DFT results

According to DD-PBE0 on HSE06 geometries, the complex formed by a substitutional In impurity at the Hf site and a substitutional Y impurity at the Hf site in m-HfO₂ (charge -1, spin 1/2, about C1 symmetry, nucleus: O with 2 Hf at 2.14 to 2.18 Å, 1 In at 2.19 Å and 1 Y at 2.32 Å, 2.47 Å from the atom with the most spin) (remark: this charge is never the stable one) has an isotropic ¹⁷O hyperfine coupling a of -14.9 MHz, an axial ¹⁷O hyperfine coupling b (A∥ = a + 2b) of -16.4 MHz and a net spin on the atom (in its Voronoi cell) of 0.096 electrons.
According to PBE0-D3(BJ)/SMD//B3LYP-D4, the aqueous cleavage of the Si-O bond of Si(CH2CH2CF3)(OH)2-OSiH3 (a cluster model of a low-k film or a silane's monolayer) by HF with H3O⁺ (3 further explicit waters, etchant at 1 mol/L, its parts already together, associative path) (remark: this method missed its lab check; the change with temperature is unreliable) has a log10 of the Eyring rate per bond in s⁻¹ (80 °C, 1 mol/L of preassociated etchant) of -0.1.
At the PBE0-D3(BJ)//ωB97X-D3(BJ) level, the gas-phase ion-pair formation e⁻ + La(OEt)3 → La(OEt)2⁺ + OEt⁻ + e⁻ (remark: not checked against measurements) shows a thermochemical threshold energy at 0 K of 7.66 eV.
According to rev-vdW-DF2//r²SCAN+rVV10, the reaction Pd(PMe3)* + PMe3(g) → Pd(PMe3)2* at a top Pd atom (originally bonded to 4 Cl) on α-PdCl₂(110) (1.55 nm² supercell) (remark: not checked against measurements; a state may be metastable) has a reaction energy of the ligand's uptake of -1.53 eV.